PBEsol + spin-orbit coupling run on VW2Mo [F-43m] finished: highest phonon energy = 36 meV
DFT-r2SCAN run on Sc3Se4 [Cmmm] finished: highest phonon energy = 37 meV